First-principles data

BiK₃Pu₂S₆ in C2/m, monoclinic was studied in r2SCAN+rVV10, where its energy above the convex hull equals 0.0 meV/atom, its atomization energy per atom equals 4.24 eV atom⁻¹, its crystal density equals 5.19 g/cm3 and its SOC-corrected formation energy equals -1.594 eV atom⁻¹.

Within r2SCAN meta-GGA, Ir₃Ru in I4/mmm, tetragonal is found to have an interband imaginary permittivity ε″ at 0.5 eV of 48, an interband imaginary permittivity ε″ at 0.75 eV of 51, an interband imaginary permittivity ε″ at 1 eV of 48, an interband imaginary permittivity ε″ at 1.25 eV of 43, an interband imaginary permittivity ε″ at 1.5 eV of 40 and an interband imaginary permittivity ε″ at 2 eV of 38.

Within r2SCAN meta-GGA, As₄Fe in C2/c, monoclinic is found to have an energy above the convex hull of 17 meV/atom, an atomization energy per atom of 3.29 eV atom⁻¹ and a crystal density of 6.53 g/cm3.

Ge₆Ir₄Mg in I-42m, tetragonal was studied in r2SCAN meta-GGA, where its N(E_F) equals 0.13 per eV per atom.

Within r2SCAN meta-GGA, MgHfPdAu in F-43m is found to have a CIELAB lightness L* of 72, a CIELAB a* of 5, a b* of 10 and a chroma (C*_ab) of 11.

Within r2SCAN+rVV10, Rb2ZnPH in P21/m is found to have an average Bader volume of Rb of 30.1 Å3, an average Bader volume of Zn of 18.6 Å3, an average Bader volume of P of 39.3 Å3 and an average Bader volume of H of 13.9 Å3.

La₂Pt₃Zn₂ in Cmcm, orthorhombic was studied in r2SCAN meta-GGA, where its average Bader volume of La equals 20.8 Å3, its average Bader volume of Pt equals 25.7 Å3 and its average Bader volume of Zn equals 14.1 Å3.

AcO₁₂Pu₃Tl₂ in C2/m, monoclinic was studied in r2SCAN+U, where its Tl 6s orbital occupancy per atom equals 1.8, its mean energy of the filled thallium 6s states measured from the valence band edge equals -2.98 eV, its Tl 6p orbital occupancy per atom equals 0.4, its mean energy of the filled thallium 6p states measured from the valence band edge equals -2.89 eV, its Ac 6d orbital occupancy per atom equals 0.9 and its mean energy of the filled actinium 6d states measured from the valence band edge equals -3.03 eV.

AsHg₄I₅ in Cmce, orthorhombic was studied in r2SCAN+rVV10, where its density-of-states mass m_d* for holes equals 1.2 m₀, its effective valence band density of states (300 K) equals 3.5e+19 cm⁻³ and its energy separation between the two highest valence bands equals 0.00 eV.

S₂SnTa in P6₃/mmc, hexagonal was studied in r2SCAN meta-GGA, where its G-modulus equals 33.5 GPa, its E equals 88.2 GPa, its ν equals 0.31, its crystal density equals 7.18 g/cm3, its bulk modulus B equals 79.4 GPa and its Ranganathan–Ostoja-Starzewski anisotropy index equals 5.1. Measurements on S2SnTa (P63/mmc) find a density of 7.31 g/cm³ (density from cell, neutron powder diffraction).

Ga₄MgPt₂Sr in Amm2, orthorhombic was studied in r2SCAN meta-GGA, where its electric field gradient (EFG) V_zz at strontium nuclei equals 6.62 ×10²¹ V/m², its electric field gradient asymmetry η at the strontium nucleus equals 0.58, its absolute value of eQV_zz/h at the strontium nucleus equals 48.8 MHz, its highest-frequency Sr NQR line equals 7.91 MHz, its electric field gradient (EFG) V_zz at magnesium nuclei equals -1.72 ×10²¹ V/m² and its electric field gradient asymmetry η at the magnesium nucleus equals 0.99.

Ti2V2Ru in I4/mmm was studied in r2SCAN meta-GGA, where its unscreened plasma energy of the conduction electrons equals 3.62 eV, its energy of the lowest-lying plasmon equals 9.94 eV, its total solar absorptance of an opaque surface equals 42 %, its daylight transmission at 10 nm thickness equals 15 % and its mean ε2 over 800–2500 nm (interband only, no Drude term) equals 37.

Within r2SCAN shifted to the HSE06 gap, Na₃O₆OsSr₂ in C2/m, monoclinic is found to have a refractive index n for 589 nm light polarised at 5° to the c axis of 1.96, a refractive index at 589 nm nearly normal to the bc plane of 1.99 and a n_b(589 nm) of 2.00.

Within r2SCAN meta-GGA, Cu₆Sc₅Y in Immm, orthorhombic is found to have an average Bader volume of Y of 15.9 Å3, an average Bader volume of Sc of 11.8 Å3 and an average Bader volume of Cu of 22.7 Å3.

ErHo₂O₆Rb₃ in C2/m, monoclinic was studied in r2SCAN meta-GGA, where its m_e* equals 0.58 m₀.

Within r2SCAN shifted to the HSE06 gap, CeCu₂LuO₂S₂ in P4mm, tetragonal is found to have a calculated onset–gap separation (E_onset − E_gap) of 0.01 eV, a direct absorption onset at α = 10 μm⁻¹ of 3.20 eV, a direct absorption coefficient at 589 nm of 0.00 per μm and a limiting efficiency of a 0.5-micrometre-thick solar cell based on the direct absorption spectrum of 10.7 %.